{"compound": "the aqueous oxidation of the Si-H bond of Si(GeH3)3-H (a cluster model of SiGe) by H2O2 with HF", "system": "3 further explicit waters, etchant at 1 mol/L, its parts already together, one-step oxidation", "method": "ωB97M-V/SMD//B3LYP-D4", "remark": "this method missed its lab check", "relative Gibbs energy of the pre-reactive complex (25 °C, separated reactants as zero) [kJ/mol]": 21.1, "Gibbs energy of activation Δ‡G from separate reactants (T = 25 °C, making Si–O and H–O, breaking Si–H and O–O, transferring 4 H) [kJ/mol]": 145.1, "ΔG_PC relative to isolated reactants (T = 25 °C) [kJ/mol]": -385.5}
{"compound": "HO2⁻(aq) oxidation of the Si–C bond of the SiC or SiCO cluster model SiF3–CH2SiH3", "system": "3 extra explicit H2O, [etchant] = 1 M, multistep oxidation pathway", "method": "LC-ωPBE-D3(BJ)/SMD//B3LYP-D4", "remark": "this method missed its lab check", "relative Gibbs energy of the pre-reactive complex (25 °C, separated reactants as zero) [kJ/mol]": 28.1, "G(first intermediate, adduct) − G(separated reactants) at 25 °C [kJ/mol]": -32.1, "free energy of the second transition state (formation of the Si–O bond) relative to the isolated reactants at 25 °C [kJ/mol]": -3.6, "Gibbs energy ΔG of the 2nd intermediate (addition complex) relative to the infinitely separated reactants at 25 °C [kJ/mol]": -5.2, "Gibbs energy of the third transition state relative to the separated reactants (C-O forms, Si-C breaks, O-O breaks and H transfer, 25 °C) [kJ/mol]": 105.0, "ΔG_PC relative to isolated reactants (T = 25 °C) [kJ/mol]": -363.0}
{"compound": "the aqueous cleavage of the Si-Si bond of SiH3-SiH3 (a cluster model of silicon) by OH⁻", "system": "2 further explicit waters, etchant at 1 mol/L, associative path", "method": "ωB97M-V/C-PCM//B3LYP-D4", "remark": "this method missed its lab check", "relative Gibbs energy of the pre-reactive complex (25 °C, separated reactants as zero) [kJ/mol]": 34.6, "Gibbs free energy of the first transition state (Si-O bond formation) relative to the separated reactants at 25 °C [kJ/mol]": 29.4, "G(first intermediate, adduct) − G(separated reactants) at 25 °C [kJ/mol]": 13.7, "ΔG of the second intermediate vs. separated reactants (bond broken, new group bound to the center, 25 °C) [kJ/mol]": -2.0, "relative Gibbs energy of the third transition state (hydrogen transfer, 25 °C, separated reactants = 0) [kJ/mol]": 1.9, "ΔG_PC relative to isolated reactants (T = 25 °C) [kJ/mol]": -90.0}
{"compound": "the aqueous cleavage of the Si-O bond of Si(OH)3-OH by H3PO4 with H3O⁺", "system": "3 further explicit waters, etchant at 1 mol/L, its parts already together, associative path", "method": "LC-ωPBE-D3(BJ)/SMD//B3LYP-D4", "remark": "this method missed its lab check", "relative Gibbs energy of the pre-reactive complex (25 °C, separated reactants as zero) [kJ/mol]": 23.8, "Gibbs free energy of the first transition state (Si-O bond formation) relative to the separated reactants at 25 °C [kJ/mol]": 50.0, "ΔG(INT) vs. separated reactants (adduct, 25 °C) [kJ/mol]": 34.4, "G_rel(TS2) at 25 °C (Si–O bond rupture, isolated reactants = 0) [kJ/mol]": 58.3, "ΔG_PC relative to isolated reactants (T = 25 °C) [kJ/mol]": 22.7}
{"compound": "the aqueous cleavage of the Mo-O bond of MoO2(OH)-OMoO2OH (a cluster model of MoO3) by F⁻", "system": "4 further explicit waters, etchant at 1 mol/L, a path on which the metal first binds the new group", "method": "ωB97M-V/C-PCM//B3LYP-D4", "remark": "this method missed its lab check; includes the metal's uptake of water; the metal may hold too few waters; forms with a further bridge, which can be much lower, were left out", "relative Gibbs energy of the pre-reactive complex (25 °C, separated reactants as zero) [kJ/mol]": -66.2, "activation free energy ΔG‡ from the isolated reactants to TS1 at 25 °C (H transfer with formation of the Mo-F bond) [kJ/mol]": -39.6, "free energy at 25 °C of the intermediate with the bond unbroken and a new non-aqua ligand on the metal centre, relative to the isolated reactants [kJ/mol]": -85.2, "ΔG‡ of the second TS (Mo–O scission with H transfer, 25 °C) measured from the separated reactants [kJ/mol]": -36.7, "ΔG_PC relative to isolated reactants (T = 25 °C) [kJ/mol]": -70.8}
{"compound": "aqueous reaction Si(OH)3-NHSiH3 + HF2⁻ (Si–N scission, SiN_x cluster model)", "system": "associative attack at 1 molar etchant, with 6 more water molecules included explicitly", "method": "r2SCAN-D4/SMD//B3LYP-D4", "remark": "this method missed its lab check", "relative Gibbs energy of the pre-reactive complex (25 °C, separated reactants as zero) [kJ/mol]": 3.7, "Gibbs free energy of the first transition state (Si-F bond formation) relative to the separated reactants at 25 °C [kJ/mol]": 46.0, "ΔG(INT) vs. separated reactants (adduct, 25 °C) [kJ/mol]": -1.5, "G_rel(TS2) at 25 °C (Si–N bond rupture, isolated reactants = 0) [kJ/mol]": 1.1, "ΔG_PC relative to isolated reactants (T = 25 °C) [kJ/mol]": -33.0}
{"compound": "the aqueous cleavage of the Ge-Ge bond of GeH2(GeH3)-GeH3 (a cluster model of germanium) by HF2⁻", "system": "no further explicit waters, etchant at 1 mol/L, direct path with no adduct", "method": "r2SCAN-D4/SMD//B3LYP-D4", "remark": "this method missed its lab check; with so few waters the separated reactants lie too high, so the etchant seems too reactive", "relative Gibbs energy of the pre-reactive complex (25 °C, separated reactants as zero) [kJ/mol]": 23.6, "G_rel of the first TS (Ge-F forming, Ge-Ge breaking) at 25 °C, referenced to the free reactants [kJ/mol]": 129.1, "G(intermediate) − G(separated reactants) at 25 °C (bond broken, new group on the center) [kJ/mol]": 121.9, "Gibbs free energy change from the isolated reactants to the second transition state (hydrogen transfer) at 25 °C [kJ/mol]": 121.4, "ΔG_PC relative to isolated reactants (T = 25 °C) [kJ/mol]": 37.1}
{"compound": "cleavage of the Si–C bond in Si(OH)3-CH3, a molecular model of low-k organosilicate glass, by aqueous HF", "system": "associative attack at 1 molar etchant, with 2 more water molecules included explicitly", "method": "DLPNO-CCSD(T)/CBS//B3LYP-D4 plus ωB97M-V/SMD solvation", "remark": "this method missed its lab check", "relative Gibbs energy of the pre-reactive complex (25 °C, separated reactants as zero) [kJ/mol]": 26.0, "Gibbs activation energy ΔG‡ of TS1 measured from the separate reactants (2 H transfers with formation of the Si-F bond, 25 °C) [kJ/mol]": 86.3, "ΔG(INT) vs. separated reactants (adduct, 25 °C) [kJ/mol]": 79.2, "ΔG(isolated reactants → transition state 2) for Si–C cleavage accompanied by H transfer at 25 °C [kJ/mol]": 179.2, "ΔG_PC relative to isolated reactants (T = 25 °C) [kJ/mol]": -97.1}
{"compound": "aqueous cleavage of the Si-H bond of SiH-H on an edge of a ten-atom cage cut from silicon and capped with H, as on a (100) face (a cluster model of silicon) by HF2⁻ with NH4⁺", "system": "3 more waters included explicitly, 1 mol dm⁻³ etchant with its components already associated, proceeds associatively", "method": "ωB97M-V/SMD//B3LYP-D4", "remark": "this method missed its lab check", "relative Gibbs energy of the pre-reactive complex (25 °C, separated reactants as zero) [kJ/mol]": 34.9, "Gibbs activation energy ΔG‡ of TS1 measured from the separate reactants (2 H transfers with formation of the Si-F bond, 25 °C) [kJ/mol]": 76.7, "ΔG(INT) vs. separated reactants (adduct, 25 °C) [kJ/mol]": 61.4, "ΔG(separated reactants → TS2) for Si–H bond cleavage with transfer of H at 25 °C [kJ/mol]": 84.2, "ΔG_PC relative to isolated reactants (T = 25 °C) [kJ/mol]": -17.0}
{"compound": "aqueous GeH3-H + H2O reaction (Ge–H cleavage assisted by NH3)", "system": "reactants plus 3 explicit H2O, etchant conc. 1 M, direct non-adduct route", "method": "DLPNO-CCSD(T)/CBS//B3LYP-D4 plus ωB97M-V/SMD solvation", "remark": "this method missed its lab check", "relative Gibbs energy of the pre-reactive complex (25 °C, separated reactants as zero) [kJ/mol]": 29.5, "ΔG(separated reactants → TS) at 25 °C for Ge–H rupture accompanied by Ge–O formation and H transfer [kJ/mol]": 165.1, "ΔG_PC relative to isolated reactants (T = 25 °C) [kJ/mol]": 25.5}
{"compound": "the aqueous oxidation of the Ge-H bond of Ge(GeH3)3-H (a cluster model of germanium) by H2SO5", "system": "3 further explicit waters, etchant at 1 mol/L, its parts already together, one-step oxidation", "method": "PBE0-D3(BJ)/SMD//B3LYP-D4", "remark": "this method missed its lab check", "relative Gibbs energy of the pre-reactive complex (25 °C, separated reactants as zero) [kJ/mol]": 27.4, "ΔG‡ relative to separated reactants (Ge-O and H-O forming, Ge-H and O-O breaking, 25 °C) [kJ/mol]": 82.2, "ΔG_PC relative to isolated reactants (T = 25 °C) [kJ/mol]": -366.1}
{"compound": "the aqueous cleavage of the Si-P bond of SiH2(OH)-PH2 (a cluster model of phosphorus-doped silicon) by OH⁻ with N(CH3)4⁺", "system": "3 further explicit waters, etchant at 1 mol/L, its parts already together, associative path", "method": "PBE0-D3(BJ)/SMD//B3LYP-D4", "remark": "this method missed its lab check", "relative Gibbs energy of the pre-reactive complex (25 °C, separated reactants as zero) [kJ/mol]": -20.4, "activation free energy ΔG‡ from the isolated reactants to TS1 at 25 °C (H transfer with formation of the Si-O bond) [kJ/mol]": 37.2, "G(first intermediate, adduct) − G(separated reactants) at 25 °C [kJ/mol]": -1.8, "ΔG of the second intermediate vs. separated reactants (bond broken, new group bound to the center, 25 °C) [kJ/mol]": -29.8, "relative Gibbs energy of the third transition state (hydrogen transfer, 25 °C, separated reactants = 0) [kJ/mol]": -25.9, "ΔG_PC relative to isolated reactants (T = 25 °C) [kJ/mol]": -72.1}
{"compound": "oxidation of the silicon model compound Si(SiH3)F2–H at the Si–H bond with ClO⁻ in water", "system": "3 extra explicit H2O, [etchant] = 1 M, multistep oxidation pathway", "method": "DLPNO-CCSD(T)/CBS//B3LYP-D4 plus ωB97M-V/SMD solvation", "remark": "this method missed its lab check", "relative Gibbs energy of the pre-reactive complex (25 °C, separated reactants as zero) [kJ/mol]": 34.0, "ΔG(INT) vs. separated reactants (adduct, 25 °C) [kJ/mol]": -11.0, "ΔG(TS2) relative to separated reactants at 25 °C, H–O forms, Si–H breaks and O–Cl breaks [kJ/mol]": 34.9, "ΔG_PC relative to isolated reactants (T = 25 °C) [kJ/mol]": -420.4}
{"compound": "the aqueous cleavage of the Si-Cl bond of Si(SiH3)3-Cl (a cluster model of silicon after a halogen's etch) by HF2⁻", "system": "1 further explicit water, etchant at 1 mol/L, associative path", "method": "PBE0-D3(BJ)/SMD//B3LYP-D4", "remark": "this method missed its lab check; with so few waters the separated reactants lie too high, so the etchant seems too reactive", "relative Gibbs energy of the pre-reactive complex (25 °C, separated reactants as zero) [kJ/mol]": 23.8, "Gibbs free energy of the first transition state (Si-F bond formation) relative to the separated reactants at 25 °C [kJ/mol]": 27.2, "ΔG(INT) vs. separated reactants (adduct, 25 °C) [kJ/mol]": 0.3, "ΔG_PC relative to isolated reactants (T = 25 °C) [kJ/mol]": -11.1}
{"compound": "Si-H bond of Si(SiH3)(OH)2-H, a model cluster for silicon, oxidized by aqueous H2O2 in the presence of F⁻", "system": "3 additional explicit water molecules, 1 M preassociated etchant, stepwise oxidation", "method": "DLPNO-CCSD(T)/CBS//B3LYP-D4 plus ωB97M-V/SMD solvation", "remark": "this method missed its lab check", "relative Gibbs energy of the pre-reactive complex (25 °C, separated reactants as zero) [kJ/mol]": 8.3, "Gibbs activation energy ΔG‡ of TS1 measured from the separate reactants (2 H transfers with formation of the Si-O bond, 25 °C) [kJ/mol]": 88.6, "ΔG(INT) vs. separated reactants (adduct, 25 °C) [kJ/mol]": 42.2, "relative Gibbs free energy of transition state 2 vs. separated reactants, H–O bond forming, Si–H and O–O bonds breaking and 2 H transfers, at 25 °C [kJ/mol]": 92.3, "ΔG_PC relative to isolated reactants (T = 25 °C) [kJ/mol]": -445.0}
{"compound": "aqueous cleavage of the Si-O bond of Si-OH at a corner of the cube Si8O12, whose other corners bear H (a cluster model of SiO2) by OH⁻", "system": "associative attack at 1 molar etchant, with 3 more water molecules included explicitly", "method": "ωB97M-V/C-PCM//B3LYP-D4", "remark": "this method missed its lab check", "relative Gibbs energy of the pre-reactive complex (25 °C, separated reactants as zero) [kJ/mol]": -19.6, "activation free energy ΔG‡ from the isolated reactants to TS1 at 25 °C (H transfer with formation of the Si-O bond) [kJ/mol]": 44.4, "ΔG(INT) vs. separated reactants (adduct, 25 °C) [kJ/mol]": 4.3, "ΔG‡ of the second TS (Si–O scission with H transfer, 25 °C) measured from the separated reactants [kJ/mol]": 43.2, "ΔG_PC relative to isolated reactants (T = 25 °C) [kJ/mol]": -19.8}
{"compound": "Si-N bond breaking in silicon nitride (modeled by the cluster Si(NHSiH3)(NH2)2-NHSiH3) by an aqueous etchant of HF plus H3PO4", "system": "3 more waters included explicitly, 1 mol dm⁻³ etchant with its components already associated, proceeds associatively", "method": "ωB97M-V/C-PCM//B3LYP-D4", "remark": "this method missed its lab check", "relative Gibbs energy of the pre-reactive complex (25 °C, separated reactants as zero) [kJ/mol]": 17.1, "Gibbs free energy of the first transition state (Si-F bond formation) relative to the separated reactants at 25 °C [kJ/mol]": 27.7, "G(first intermediate, adduct) − G(separated reactants) at 25 °C [kJ/mol]": -61.8, "free energy of the second transition state (formation of the Si–O bond) relative to the isolated reactants at 25 °C [kJ/mol]": -28.1, "Gibbs energy ΔG of the 2nd intermediate (addition complex) relative to the infinitely separated reactants at 25 °C [kJ/mol]": -41.2, "free energy at 25 °C of the third activated complex (2 hydrogen transfers) with the separated reactants taken as zero [kJ/mol]": -27.4}
{"compound": "the aqueous cleavage of the B-O bond of BF2-OSi(OH)3 (a cluster model of borosilicate glass) by HO2⁻ (keeping its O-O bond)", "system": "3 further explicit waters, etchant at 1 mol/L, associative path", "method": "LC-ωPBE-D3(BJ)/SMD//B3LYP-D4", "remark": "this method missed its lab check", "relative Gibbs energy of the pre-reactive complex (25 °C, separated reactants as zero) [kJ/mol]": -24.3, "G(first intermediate, adduct) − G(separated reactants) at 25 °C [kJ/mol]": -113.8, "Gibbs energy ΔG of the 2nd intermediate (addition complex) relative to the infinitely separated reactants at 25 °C [kJ/mol]": -46.5, "ΔG_PC relative to isolated reactants (T = 25 °C) [kJ/mol]": -101.8}
{"compound": "combined attack of HF and H3O⁺ on Ge(OH)3-OH with Ge–O bond breaking in aqueous medium", "system": "3 more waters included explicitly, 1 mol dm⁻³ etchant with its components already associated, proceeds associatively", "method": "PBE0-D3(BJ)/SMD//B3LYP-D4", "remark": "this method missed its lab check", "relative Gibbs energy of the pre-reactive complex (25 °C, separated reactants as zero) [kJ/mol]": 15.3, "Gibbs activation energy ΔG‡ of TS1 measured from the separate reactants (2 H transfers with formation of the Ge-F bond, 25 °C) [kJ/mol]": 35.8, "ΔG(INT) vs. separated reactants (adduct, 25 °C) [kJ/mol]": 4.6, "G_rel(TS2) at 25 °C (Ge–O bond rupture, isolated reactants = 0) [kJ/mol]": 22.5, "ΔG_PC relative to isolated reactants (T = 25 °C) [kJ/mol]": 5.3}
{"compound": "aqueous-phase silicon–nitrogen bond scission by H2PO4⁻ in silicon oxynitride modeled as the Si(OSiH3)3-NHSiH3 cluster", "system": "associative attack at 1 molar etchant, with 3 more water molecules included explicitly", "method": "ωB97M-V/C-PCM//B3LYP-D4", "remark": "this method missed its lab check", "relative Gibbs energy of the pre-reactive complex (25 °C, separated reactants as zero) [kJ/mol]": 30.5, "Gibbs free energy of the first transition state (Si-O bond formation) relative to the separated reactants at 25 °C [kJ/mol]": 39.6, "G(first intermediate, adduct) − G(separated reactants) at 25 °C [kJ/mol]": 31.2, "ΔG(separated reactants → TS2) at 25 °C with 2 H transfers in TS2 [kJ/mol]": 68.0, "Gibbs energy ΔG of the 2nd intermediate (addition complex) relative to the infinitely separated reactants at 25 °C [kJ/mol]": 16.6, "Gibbs free energy change from the isolated reactants to transition state 3 (silicon–nitrogen bond scission) at 25 °C [kJ/mol]": 27.9}
{"compound": "oxidation of the Si–Si bond in the silicon cluster model SiH(SiH3)2-SiH3 by HO2⁻ in aqueous solution", "system": "6 extra explicit H2O, [etchant] = 1 M, multistep oxidation pathway", "method": "ωB97M-V/C-PCM//B3LYP-D4", "remark": "this method missed its lab check", "relative Gibbs energy of the pre-reactive complex (25 °C, separated reactants as zero) [kJ/mol]": 30.3, "Gibbs free energy of the first transition state (Si-O bond formation) relative to the separated reactants at 25 °C [kJ/mol]": 34.8, "free energy of the intermediate before bond cleavage with respect to the isolated reactants at 25 °C [kJ/mol]": 19.5, "ΔG of the second saddle point relative to separated reactants, 2 new Si-O bonds, Si-Si and O-O bond rupture, 25 °C [kJ/mol]": 55.7, "ΔG_PC relative to isolated reactants (T = 25 °C) [kJ/mol]": -481.0}
{"compound": "Sc–N bond cleavage in ScCl2(H2O)-NHSc(OH)2(H2O) (a cluster model of ScN) by HF2⁻ in aqueous solution", "system": "3 additional explicit water molecules, 1 M etchant, pathway in which the metal first binds the incoming group", "method": "LC-ωPBE-D3(BJ)/SMD//B3LYP-D4", "remark": "this method missed its lab check; includes the metal's uptake of water; the metal may hold too few waters; forms with a further bridge, which can be much lower, were left out", "relative Gibbs energy of the pre-reactive complex (25 °C, separated reactants as zero) [kJ/mol]": -96.6, "Gibbs free energy of the first transition state (Sc-F bond formation) relative to the separated reactants at 25 °C [kJ/mol]": -57.9, "Gibbs free energy of the first intermediate (bond intact, new non-water ligand on the metal) relative to the separated reactants at 25 °C [kJ/mol]": -131.9, "free energy of the second transition state (formation of the Sc–F bond) relative to the isolated reactants at 25 °C [kJ/mol]": -93.3, "Gibbs free energy of the second intermediate (bond intact, new non-water ligand on the metal) relative to the separated reactants at 25 °C [kJ/mol]": -155.4, "ΔG_PC relative to isolated reactants (T = 25 °C) [kJ/mol]": -221.2}
{"compound": "HF-induced splitting of Ga(OH)2(H2O)-AsH2 (GaAs model cluster) at its Ga–As bond under aqueous conditions", "system": "1 additional explicit water molecule(s), 1 M etchant, pathway starting with coordination of the new group to the metal", "method": "r2SCAN-D4/SMD//B3LYP-D4", "remark": "this method missed its lab check; includes the metal's uptake of water; the metal may hold too few waters", "relative Gibbs energy of the pre-reactive complex (25 °C, separated reactants as zero) [kJ/mol]": -13.5, "Gibbs activation energy ΔG‡ of TS1 measured from the separate reactants (2 H transfers with formation of the Ga-F bond, 25 °C) [kJ/mol]": 15.6, "Gibbs free energy of the first intermediate (bond intact, new non-water ligand on the metal) relative to the separated reactants at 25 °C [kJ/mol]": -30.4, "ΔG(separated reactants → TS2) at 25 °C with 3 H transfers in TS2 [kJ/mol]": 32.5, "Gibbs free energy of the second intermediate (bond intact, new non-water ligand on the metal) relative to the separated reactants at 25 °C [kJ/mol]": 3.6, "ΔG_PC relative to isolated reactants (T = 25 °C) [kJ/mol]": -7.6}
{"compound": "H3O⁺-mediated Ge–Si bond hydrolysis in GeH2(OH)–SiH3 (SiGe cluster model) in aqueous solution", "system": "reactants plus 3 explicit H2O, etchant conc. 1 M, direct non-adduct route", "method": "DLPNO-CCSD(T)/CBS//B3LYP-D4 plus ωB97M-V/SMD solvation", "remark": "this method missed its lab check; probably too high, as the hydronium must stay beside the bond", "relative Gibbs energy of the pre-reactive complex (25 °C, separated reactants as zero) [kJ/mol]": 20.3, "ΔG‡ relative to separated reactants (Ge–O forming, Ge–Si breaking, 4 H transfers, 25 °C) [kJ/mol]": 216.5, "ΔG_PC relative to isolated reactants (T = 25 °C) [kJ/mol]": 8.2}
{"compound": "Si–Ge bond cleavage in Si(GeH3)(SiH3)(OH)-GeH3 (a cluster model of SiGe) by OH⁻ in aqueous solution", "system": "associative attack at 1 molar etchant, with 3 more water molecules included explicitly", "method": "ωB97M-V/C-PCM//B3LYP-D4", "remark": "this method missed its lab check", "relative Gibbs energy of the pre-reactive complex (25 °C, separated reactants as zero) [kJ/mol]": -17.1, "Gibbs free energy of the first transition state (Si-O bond formation) relative to the separated reactants at 25 °C [kJ/mol]": 31.8, "G(first intermediate, adduct) − G(separated reactants) at 25 °C [kJ/mol]": -7.9, "ΔG of the second intermediate vs. separated reactants (bond broken, new group bound to the center, 25 °C) [kJ/mol]": -29.6, "relative Gibbs energy of the third transition state (hydrogen transfer, 25 °C, separated reactants = 0) [kJ/mol]": -14.2, "ΔG_PC relative to isolated reactants (T = 25 °C) [kJ/mol]": -82.2}
{"compound": "HF-induced splitting of SiF3-NHBH2 (SiBN model cluster) at its Si–N bond under aqueous conditions", "system": "associative attack at 1 molar etchant, with 3 more water molecules included explicitly", "method": "PBE0-D3(BJ)/SMD//B3LYP-D4", "remark": "this method missed its lab check", "relative Gibbs energy of the pre-reactive complex (25 °C, separated reactants as zero) [kJ/mol]": 25.9, "Gibbs activation energy ΔG‡ of TS1 measured from the separate reactants (2 H transfers with formation of the Si-F bond, 25 °C) [kJ/mol]": 33.4, "G(first intermediate, adduct) − G(separated reactants) at 25 °C [kJ/mol]": 5.6, "ΔG(separated reactants → TS2) at 25 °C with 2 H transfers in TS2 [kJ/mol]": 42.7, "Gibbs energy ΔG of the 2nd intermediate (addition complex) relative to the infinitely separated reactants at 25 °C [kJ/mol]": 24.1, "ΔG_PC relative to isolated reactants (T = 25 °C) [kJ/mol]": -33.8}
{"compound": "aqueous-phase oxidation by H2O2 of the Si-H bond in silicon modeled as a Si(SiH3)3-H cluster", "system": "etchant 1 mol/L, concerted oxidation, no added explicit water molecules", "method": "r2SCAN-D4/SMD//B3LYP-D4", "remark": "this method missed its lab check", "relative Gibbs energy of the pre-reactive complex (25 °C, separated reactants as zero) [kJ/mol]": 25.4, "ΔG_PC relative to isolated reactants (T = 25 °C) [kJ/mol]": -385.5}
{"compound": "the aqueous cleavage of the Ta-O bond of TaO(OH)2-OTaO(OH)2 (a cluster model of Ta2O5) by H2PO4⁻", "system": "3 further explicit waters, etchant at 1 mol/L, a path on which the metal first binds the new group", "method": "LC-ωPBE-D3(BJ)/SMD//B3LYP-D4", "remark": "this method missed its lab check; includes the metal's uptake of water; the metal may hold too few waters; forms with a further bridge, which can be much lower, were left out", "relative Gibbs energy of the pre-reactive complex (25 °C, separated reactants as zero) [kJ/mol]": -88.1, "Gibbs free energy of the first transition state (Ta-O bond formation) relative to the separated reactants at 25 °C [kJ/mol]": -70.6, "Gibbs free energy of the first intermediate (bond intact, new non-water ligand on the metal) relative to the separated reactants at 25 °C [kJ/mol]": -124.3, "Gibbs free energy change from the isolated reactants to the second transition state (hydrogen transfer) at 25 °C [kJ/mol]": -102.8, "Gibbs free energy of the second intermediate (bond intact, new non-water ligand on the metal) relative to the separated reactants at 25 °C [kJ/mol]": -107.0, "Gibbs free energy change from the isolated reactants to transition state 3 (tantalum–oxygen bond scission) at 25 °C [kJ/mol]": -71.7}
{"compound": "Si-N bond breaking in silicon nitride (modeled by the cluster Si(NH2)2(OH)-N(SiH3)2) by an aqueous etchant of HF plus H3PO4", "system": "3 more waters included explicitly, 1 mol dm⁻³ etchant with its components already associated, proceeds associatively", "method": "ωB97M-V/SMD//B3LYP-D4", "remark": "this method missed its lab check", "relative Gibbs energy of the pre-reactive complex (25 °C, separated reactants as zero) [kJ/mol]": 4.1, "G(first intermediate, adduct) − G(separated reactants) at 25 °C [kJ/mol]": -23.6, "ΔG(separated reactants → TS2) at 25 °C with 2 H transfers in TS2 [kJ/mol]": 0.3, "Gibbs energy ΔG of the 2nd intermediate (addition complex) relative to the infinitely separated reactants at 25 °C [kJ/mol]": -60.0, "G_rel of TS3 (forming Si···F bond, 2 H transfers, zero at separated reactants, 25 °C) [kJ/mol]": -17.2, "relative free energy ΔG of the adduct INT3 at 25 °C with the separated reactants as reference [kJ/mol]": -95.9}
{"compound": "the aqueous cleavage of the In-O bond of In(OH)2(H2O)-OIn(OH)2(H2O) (a cluster model of In2O3) by NH3", "system": "3 further explicit waters, etchant at 1 mol/L, a path on which the metal first binds the new group", "method": "r2SCAN-D4/SMD//B3LYP-D4", "remark": "this method missed its lab check; includes the metal's uptake of water; the metal may hold too few waters; forms with a further bridge, which can be much lower, were left out", "relative Gibbs energy of the pre-reactive complex (25 °C, separated reactants as zero) [kJ/mol]": -56.6}
{"compound": "Si–Si cleavage step in silicon wet etching by aqueous OH⁻ with N(CH3)4⁺ (cluster model SiH(OH)2-SiH3)", "system": "3 more waters included explicitly, 1 mol dm⁻³ etchant with its components already associated, proceeds associatively", "method": "ωB97M-V/C-PCM//B3LYP-D4", "remark": "this method missed its lab check", "relative Gibbs energy of the pre-reactive complex (25 °C, separated reactants as zero) [kJ/mol]": -32.3, "G(first intermediate, adduct) − G(separated reactants) at 25 °C [kJ/mol]": -4.7, "Gibbs free energy of TS2 (Si–Si bond cleavage) relative to the separated reactants at 25 °C [kJ/mol]": -1.9, "ΔG of the second intermediate vs. separated reactants (bond broken, new group bound to the center, 25 °C) [kJ/mol]": -49.5, "relative Gibbs energy of the third transition state (hydrogen transfer, 25 °C, separated reactants = 0) [kJ/mol]": -40.5, "ΔG_PC relative to isolated reactants (T = 25 °C) [kJ/mol]": -139.5}
{"compound": "Zr–N bond cleavage in ZrF3-NHZr(OH)3 (a cluster model of an oxidized zirconium nitride surface) by OH⁻ in aqueous solution", "system": "hydrolysis in 1 M etchant with 3 extra explicit solvent waters", "method": "ωB97M-V/C-PCM//B3LYP-D4", "remark": "this method missed its lab check; includes the metal's uptake of water; the metal may hold too few waters; forms with a further bridge, which can be much lower, were left out", "relative Gibbs energy of the pre-reactive complex (25 °C, separated reactants as zero) [kJ/mol]": -295.9}